DFT results

optB88-vdW run on MoRu2Ni2 (space group Fmm2) finished: electronic DOS in a window of about ±0.4 eV centered on the Fermi energy = 1.308 states/eV per atom
r2SCAN+SOC run on YTaGe (space group I4/mmm) finished: electronic DOS in a window of about ±0.4 eV centered on the Fermi energy = 0.807 states/eV per atom
HISS run on monoclinic TiSnNbS₆ (space group Cm), substitutional Bi impurity at the Sn site (BiSn), with 16.7% bismuth finished: electronic DOS in a window of about ±0.4 eV centered on the Fermi energy = 0.226 states/eV per atom
optB88-vdW run on tetragonal Mg₅LaY₂ (space group I4/mmm), neutral La-on-Y antisite defect (LaY), supercell of 40 atoms finished: electronic DOS in a window of about ±0.4 eV centered on the Fermi energy = 0.743 states/eV per atom
HSE06 run on orthorhombic TaRh₆Pt₅ (space group Cmmm), neutral Pt vacancy defect (VPt) (site 2 of 3), supercell of 36 atoms finished: electronic DOS in a window of about ±0.4 eV centered on the Fermi energy = 0.751 states/eV per atom
r2SCAN+D3(BJ) run on Pt2Se3Te (space group Pm) finished: electronic DOS in a window of about ±0.4 eV centered on the Fermi energy = 0.277 states/eV per atom
PBEsol run on D1a WNi₄ finished: electronic DOS in a window of about ±0.4 eV centered on the Fermi energy = 1.010 states/eV per atom
HSE06 run on monoclinic La₃Rh₇Au₂ (space group C2/m) finished: electronic DOS in a window of about ±0.4 eV centered on the Fermi energy = 0.491 states/eV per atom
HISS run on trigonal SrMgZn₂Ge₂ (space group P3̄m1), neutral Mg-on-Ge antisite defect (MgGe), supercell of 24 atoms finished: electronic DOS in a window of about ±0.4 eV centered on the Fermi energy = 0.207 states/eV per atom
PBEsol run on tetragonal V₅Se₄ (space group I4/m), substitutional Lu impurity at the vanadium site (Lu_V) (12-fold site), 1 of 15 replaced finished: electronic DOS in a window of about ±0.4 eV centered on the Fermi energy = 0.742 states/eV per atom
PBEsol run on rhombohedral Sn₃P₄ (space group R3̄m) finished: electronic DOS in a window of about ±0.4 eV centered on the Fermi energy = 0.299 states/eV per atom
PBEsol run on LaZrGe (space group I4/mmm) finished: electronic DOS in a window of about ±0.4 eV centered on the Fermi energy = 1.196 states/eV per atom
r2SCAN+rVV10 run on L12 AuCu₃ finished: electronic DOS in a window of about ±0.4 eV centered on the Fermi energy = 0.281 states/eV per atom
HSE06 run on MoAs2 (space group C2/m), Ca substituting for Mo, 1 in 12 finished: electronic DOS in a window of about ±0.4 eV centered on the Fermi energy = 0.221 states/eV per atom
r²SCAN run on Au5Sn (space group C2/m) finished: electronic DOS in a window of about ±0.4 eV centered on the Fermi energy = 0.279 states/eV per atom
HSE06 run on cubic CrN, substitutional Al impurity at the Cr site (AlCr), with 25% aluminum (remark: not the ground state) finished: electronic DOS in a window of about ±0.4 eV centered on the Fermi energy = 0.005 states/eV per atom, total spin moment per cell = 9 Bohr magnetons, maximum site-projected spin moment = 2.642 Bohr magnetons